Q: What does DFT (r2SCAN) give for Mg3Zn2O5 (Cmcm)?
A: The volume is 9 Å³/atom.

Q: What does DFT (r2SCAN) give for MgTiWO6 (P3)?
A: The volume is 11 Å³/atom.

Task: estimate the r2SCAN+U+rVV10 result for monoclinic Mo2O2BrCl5 (P2_1).
Answer: volume 23 Å³/atom

Q: What does DFT (r2SCAN) give for orthorhombic BaCaPd2O5 (Cmcm)?
A: The volume is 14 Å³/atom.

Q: What does r2SCAN+rVV10 give for triclinic AgCu2PO4 (P-1)?
A: The volume is 12 Å³/atom.

Q: What does r2SCAN+rVV10 give for monoclinic Mg2Ga2PN5 (Pc)?
A: The volume is 11 Å³/atom.

Q: What does r2SCAN+rVV10 give for trigonal Ti3NbP5 (P-3m1)?
A: The volume is 16 Å³/atom.

Task: estimate the DFT (r2SCAN) result for V2Mn3Ge (Cmmm).
Answer: volume 14 Å³/atom

Q: What does DFT (r2SCAN) give for LaTiVO6 (P-1) (no spin)?
A: The volume is 13 Å³/atom.

Task: estimate the DFT (r2SCAN) result for trigonal NiGa3O3 (P-3m1).
Answer: volume 13 Å³/atom

Task: estimate the DFT (r2SCAN) result for tetragonal Sr2CuFeN2 (P4_2/mnm).
Answer: volume 18 Å³/atom

Q: What does DFT (r2SCAN) give for triclinic CaPbSb2O8 (P-1)?
A: The volume is 13 Å³/atom.